First-principles data

ReSnS₂Se₂ [P2/m, monoclinic]; rev-vdW-DF2; E_form: -0.29 eV per atom